DFT-r2SCAN gives an In atom (bonded to 5 O; 3.17 Å from the defect) at an O vacancy (charge +2; the missing O was bonded to 3 In; nearest metals In at 2.1 Å, In at 2.2 Å, In at 2.3 Å, In at 3.2 Å and In at 3.3 Å) in non-crystalline In–Ga–Zn oxide with [In]:[Ga]:[Zn] = 3:1:1 (remark: such values missed their lab check, which had only other elements; a learned potential made the glass) a C_Q(¹¹⁵In) of 196 MHz and an asymmetry parameter η of the electric field gradient tensor of 0.75.
HSE06 on r2SCAN geometries predicts that an In atom (bonded to 6 O; 3.88 Å from the defect) at an O vacancy holding one H (charge +1; as H on metal; the missing O was bonded to 4 In and 1 Zn; nearest metals Zn at 1.9 Å, In at 2.4 Å, In at 2.6 Å, In at 2.8 Å and In at 2.8 Å) in amorphous InZnO_x (In/Zn = 5/1) (remark: such values missed their lab check, which had only other elements; a learned potential made the glass) has a C_Q(¹¹⁵In) of 180 MHz.